Calculated properties

- SiN2 (Pa-3): r2SCAN computed E<sub>g</sub>^dir 6.37 eV
- PdCuAgO<sub>2</sub> (P1, #1): r2SCAN crystal density 7.96 g/cc, signed distance to the hull of all other phases (positive above) 105 meV/atom, energy of cohesion 3.77 eV/atom, electronic density of states at the Fermi level N(E<sub>F</sub>) 0.21 per eV per atom
- Gd3Nb4O3 (I4/mmm): r2SCAN formation energy -1.51 eV/atom
- TiAlSe<sub>3</sub> (Cmc2<sub>1</sub>, #36): r2SCAN+rVV10 (remark: the magnetic order is undecided) maximum local magnetic moment 0.85 Bohr magnetons, saturation magnetization 0.10 T, absolute value of the spin polarization at E<sub>F</sub> 100 %, energy by which FM order is favored over the best competing order 3 meV per magnetic atom